Calculated properties

Task: estimate the DD-PBE0 on HSE06 geometries result for a sulfur substitutional on oxygen paired with the oxygen vacancy in monoclinic HfO₂ in P2₁/c, monoclinic (charge -1, spin 1/2, on the O site with 3 Hf at a mean 2.08 Å and the O site with 3 Hf at a mean 2.08 Å, about C1 symmetry, nucleus: Hf with 6 O at 2.03 to 2.30 Å and 1 S at 3.32 Å, 3.87 Å from the atom with the most spin) (remark: hardly checked against measurements for such a metal; this charge is never the stable one; the orbital term is left out, and may be large; the isotropic part lacks core polarization).
Answer: Hf-177 isotropic HFCC -26.6 MHz and ¹⁷⁷Hf anisotropic hyperfine parameter b (A∥ = a + 2b) -1.07 MHz